Simulation summary

freestanding (101)-oriented tetragonal ZrO2 (P42/nmc) thin film with a thickness of 5 cation layers, indexed on a 3.6 × 3.6 × 5.2 Å cell, with 3 HCl taken up on each face per 45 Å² cell by PBEsol on r2SCAN+rVV10 geometries (remark: not checked against measurements; sensitive to the arrangement of H) => magnitude of the difference between its faces' vacuum levels 0.00 eV
isolated slab with 6 metal-atom layers built from bulk antipolar Pbca HfO2 in the (100) orientation, indexed on a 10.0 × 5.2 × 5.0 Å cell, with 1 H2O taken up on each face per 26 Å² cell by r2SCAN+rVV10 (remark: not checked against measurements; sensitive to the arrangement of H) => magnitude of the difference between its faces' vacuum levels 0.00 eV, change in ionisation energy from the bare film (from the bulk band edge, mean of both faces) -0.91 eV